compound; symmetry; system; method; computed largest gap near E_F [eV]; computed highest occupied to lowest unoccupied eigenvalue gap [eV]
GST124 (GeSb2Te4); R3m; sodium dopant on an antimony site (site 2 of 2), 1 in 8; hybrid DFT (HSE06); 0.434; 0.000